Compound  Space group  Case  Method  Remark  Result
Sn3SSe4Te  P3m1  -  DFT-LDA  doubtful: it includes the strain energy of another functional's geometry  energy of formation -0.3 eV/atom
Nb4C2PS  P-6m2, no. 187  biaxial ε∥ = +1.2%, (0001) plane  SevenNet-l3i5 (machine-learned potential)  -  energy relative to the unstrained cell 2.599 meV/atom; mean in-plane stress, positive in tension 2.470 GPa